compound	symmetry	case	functional	remark	result
ordered ZnTe$_{0.5}$Se$_{0.5}$	R3m	holes	r2SCAN+SOC	The undoped crystal's own electrons and holes change the coefficient by 10 μV/K or more up to 10¹⁸ per cm³ at 900 K, and the second set's often at heavier doping and lower temperature too. Those values hang on the gap, and on giving electrons and holes the same relaxation time. r2SCAN usually makes a gap too narrow. HSE06 gives these bands a gap of 1.26 eV	Seebeck coefficient α for a doping density of 1e+18/cm³ at 300 K 374 μV K⁻¹; Seebeck coefficient α for a doping density of 1e+19/cm³ at 300 K 190 μV K⁻¹; Seebeck coefficient α for a doping density of 1e+20/cm³ at 300 K 71 μV K⁻¹; Seebeck coefficient α for a doping density of 1e+21/cm³ at 300 K 25 μV K⁻¹
DyCsS$_{2}$	R$\bar{3}$m	holes	r2SCAN+SOC	-	Seebeck coefficient α for a doping density of 1e+18/cm³ at 300 K 525 μV K⁻¹; Seebeck coefficient α for a doping density of 1e+19/cm³ at 300 K 332 μV K⁻¹; Seebeck coefficient α for a doping density of 1e+20/cm³ at 300 K 168 μV K⁻¹; Seebeck coefficient α for a doping density of 1e+21/cm³ at 300 K 68 μV K⁻¹
pyrochlore Ta$_{2}$Cd$_{2}$O$_{7}$	-	conduction electrons	HSE06+SOC	-	Seebeck coefficient α for a doping density of 1e+18/cm³ at 300 K -360 μV K⁻¹; Seebeck coefficient α for a doping density of 1e+19/cm³ at 300 K -174 μV K⁻¹; Seebeck coefficient α for a doping density of 1e+20/cm³ at 300 K -50 μV K⁻¹
CoSbP	P2$_{1}$/c	conduction electrons	HSE06+SOC	-	Seebeck coefficient α for a doping density of 1e+18/cm³ at 300 K -475 μV K⁻¹; Seebeck coefficient α for a doping density of 1e+19/cm³ at 300 K -299 μV K⁻¹; Seebeck coefficient α for a doping density of 1e+20/cm³ at 300 K -126 μV K⁻¹; Seebeck coefficient α for a doping density of 1e+21/cm³ at 300 K -81 μV K⁻¹